PET-OMat-S (machine-learned potential) predicts that Au substituting for Ru in AlCoRuTa (space group #99) (sublattice concentration 1/8) has a substitution energy of 1.61 eV. LDA predicts that Au substituting for Li in LiAl (space group I41/amd) (under -0.75% of biaxial strain in the (001) plane, 1 in 16) (remark: doubtful: it includes the strain energy of another functional's geometry) has a substitution energy of -0.48 eV. PET-OMAD-S (machine-learned potential) predicts that Mo substituting for Zr in Ti3ZrN4 (space group #221) (sublattice concentration 1/4) has a substitution energy of 2.88 eV. r²SCAN+SOC gives Zr substituting for Ta in TaWMo (space group I4mm) (1 in 9) (remark: doubtful: it includes the strain energy of another functional's geometry) a substitution energy of 0.65 eV. PBE gives Ta substituting for W (next to 4 Mo and 4 W) in Mo4W3 (space group #160) (sublattice concentration 1/12) (remark: doubtful: it includes the strain energy of another functional's geometry) a substitution energy of -0.48 eV. r²SCAN+D3(BJ) gives I substituting for Te in BiSbSe2Te (space group #160) (sublattice concentration 1/7) a substitution energy of 0.04 eV. PET-MAD-S 1.6 (machine-learned potential) predicts that Se substituting for S in β-HgS (space group F-43m) (1 in 16) has a substitution energy of -0.03 eV. PET-OMat-S+D3(BJ) (machine-learned potential) predicts that Li substituting for Ge in Si3GeC4 (space group #215) (sublattice concentration 1/4) has a substitution energy of 4.21 eV. SevenNet-0 (machine-learned potential) gives Bi substituting for Si in SiC (space group #119) (doped at 1 in 16, biaxially strained by +0.5% in the (001) plane) a substitution energy of 4.97 eV. PBE+D3(BJ) predicts that Sn substituting for Bi (site 1 of 3) in Bi3SbSe3Te3 (space group #1) (sublattice concentration 1/9) has a substitution energy of 0.12 eV. PET-OMat-S (machine-learned potential) gives Sc substituting for Zr in C15 ZrMo2 (space group Fd-3m) (1 in 8) a substitution energy of 0.37 eV. r²SCAN+rVV10 gives vanadium substituting for Si (next to 3 N and 1 O) in BaSi6N8O (space group #8) (sublattice concentration 1/12) (remark: doubtful: it includes the strain energy of another functional's geometry) a substitution energy of 2.19 eV. PBEsol predicts that Al substituting for Zn in ZnO (space group #216) (sublattice concentration 1/16) (remark: doubtful) has a substitution energy of -3.11 eV. PET-OMAD-S (machine-learned potential) gives Cl substituting for Se (3-fold site) in GeSc2Se2Te2 (space group #160) (sublattice concentration 1/8) (remark: doubtful: it includes the strain energy of another functional's geometry) a substitution energy of -0.59 eV. MACE-MPA-0 (machine-learned potential) gives Sb substituting for Mo in MoSiC2 (space group #115) (sublattice concentration 1/8) a substitution energy of 0.86 eV. SevenNet-l3i5 (machine-learned potential) gives Te substituting for S (site 1 of 3) in a sheet of Sn2TaS3Se3 (sublattice concentration 1/9) a substitution energy of 0.63 eV. PET-OMAD-S (machine-learned potential) gives As substituting for Se in a sheet of WSe2 (sublattice concentration 1/24) a substitution energy of 1.03 eV. PET-MAD-S 1.6 (machine-learned potential) predicts that Te substituting for Se (site 3 of 4) in Sn3HfSe8 (space group #10) (sublattice concentration 1/16) (remark: doubtful: it includes the strain energy of another functional's geometry) has a substitution energy of 0.57 eV. PBE gives Nb substituting for Ta in Hf2TaWC3 (space group R3m) (1 in 4) a substitution energy of 0.12 eV. PBEsol predicts that S substituting for N (next to 1 Ge and 2 Si) in GeSi5N8 (space group I-4) (1 in 16) has a substitution energy of 4.47 eV. PBEsol gives N substituting for C (site 1 of 5) in Ti2Si3C5 (space group Cm) (1 in 15) a substitution energy of -2.08 eV. PET-OMat-S (machine-learned potential) gives Ge substituting for As in Na3AsS4 (space group #217) (sublattice concentration 1/4) a substitution energy of -0.07 eV. PBE+D3 gives Zn substituting for In in InBP2 (space group P-4m2) (1 in 8) a substitution energy of -0.76 eV. PBE gives Ta at a substitutional site in bcc V (sublattice concentration 1/32) a substitution energy of 0.23 eV.